Within HSE06, Cu(i) in monoclinic HfO2 (P21/c) (total magnetic moment 0 μB for q = +1 and 1 μB for q = 0) (remark: one charge is never the lowest (negative U); from an extrapolated curve; such barriers missed their lab check, and real ones can be far lower) is found to have a height of the crossing point above the initial-state minimum in the configuration coordinate diagram, electron capture at q = +1 of 0.02 eV and a Marcus electron-capture barrier, q = +1 of 0.04 eV.